monoclinic aluminium niobate | r2SCAN | lattice thermal conductivity in r2SCAN at 300 K in the best direction: 21.16 W/(m K)
PbAl2O4 [Ama2] | r2SCAN | lattice thermal conductivity in r2SCAN at 300 K in the best direction: 2.75 W/(m K)
defect chalcopyrite cadmium gallium telluride | r2SCAN | lattice thermal conductivity in r2SCAN at 300 K in the best direction: 4.01 W/(m K)
hexagonal YGaO$_{3}$ [#185] | r2SCAN | lattice thermal conductivity in r2SCAN at 300 K in the best direction: 14.89 W/(m K)
CaMg2Bi2 [P-3m1] | r2SCAN | lattice thermal conductivity in r2SCAN at 300 K in the best direction: 4.90 W/(m K)
t-zirconium dioxide, temperature: 300 | r2SCAN | lattice thermal conductivity in r2SCAN at 300 K in the best direction: 6.03 W/(m K) | mean lattice thermal conductivity with one isotope of each element at 300 K by the Boltzmann equation in r2SCAN: 5.46 W/(m K) | share of the heat-carrying phonons' scattering that is by four-phonon collisions at 300 K by the Boltzmann equation in r2SCAN: 11.8 % | free path beyond which half of the heat is carried at 300 K by the Boltzmann equation in r2SCAN: 2.9 nm | lattice thermal conductivity along a at 300 K by the Boltzmann equation in r2SCAN: 6.03 W/(m K) | lattice thermal conductivity along b at 300 K by the Boltzmann equation in r2SCAN: 6.03 W/(m K) [expt.: thermal conductivity = 2.5 W/(m K) (tetragonal, ceramic, 293 K, Y2O3-stabilised (Y-TZP))]
cubic magnesium zinc telluride (Mg$_{3}$ZnTe$_{4}$) [#215] | r2SCAN | lattice thermal conductivity in r2SCAN at 300 K in the best direction: 11.65 W/(m K)
monoclinic thallium yttrium telluride (TlY$_{5}$Te$_{5}$) [#8], temperature: 300 | r2SCAN (remark: without scattering by electrons; metallic, and in good metals electrons carry most of the heat; the lattice part leaves out scattering by electrons, so may be too high) | lattice thermal conductivity in r2SCAN at 300 K in the best direction: 4.32 W/(m K) | mean lattice thermal conductivity with one isotope of each element at 300 K by the Boltzmann equation in r2SCAN: 3.53 W/(m K) | lattice thermal conductivity along a at 300 K by the Boltzmann equation in r2SCAN: 3.32 W/(m K) | lattice thermal conductivity along b at 300 K by the Boltzmann equation in r2SCAN: 4.32 W/(m K) | lattice thermal conductivity along c at 300 K by the Boltzmann equation in r2SCAN: 3.26 W/(m K)
ScO2 [C2/m] | r2SCAN | lattice thermal conductivity in r2SCAN at 300 K in the best direction: 26.32 W/(m K)
tetragonal barium magnesium disilicate [#113] | r2SCAN | lattice thermal conductivity in r2SCAN at 300 K in the best direction: 4.10 W/(m K)
orthorhombic strontium yttrium sulfide (SrY$_{2}$S$_{4}$) [#62] | r2SCAN | lattice thermal conductivity in r2SCAN at 300 K in the best direction: 3.98 W/(m K)
monoclinic yttrium oxytungstate | r2SCAN | lattice thermal conductivity in r2SCAN at 300 K in the best direction: 5.70 W/(m K)